DFT results

According to DD-PBE0 on HSE06 geometries, the (C_{i}–C_{Si}) defect complex in 4H-SiC in P63mc (4H polytype, charge -1, spin 1/2, on the quasi-cubic site of Si, about Cs symmetry, nucleus: C with 1 C at 1.58 Å and 3 Si at 1.84 to 1.94 Å, 2.4 Å from the atom with the most spin, mean of 2 alike) has an isotropic ¹³C hyperfine coupling a of 43.9 MHz, an axial ¹³C hyperfine coupling b (A∥ = a + 2b) of 3.92 MHz and a net spin on the atom (in its Voronoi cell) of 0.040 electrons.